* BaTeSeS (#25): r2SCAN-L (remark: doubtful: it includes the strain energy of another functional's geometry) mixing enthalpy with respect to P4mm BaTeSe2 and P4mm BaTeS2 13.54 meV/atom